[r²SCAN+rVV10] CsAgO(110) on top of BiO2(100): work of separation W_sep = 0.636 J/m2, minimum interfacial distance = 2.22 Å, interface dipole potential step ΔV = -1.25 eV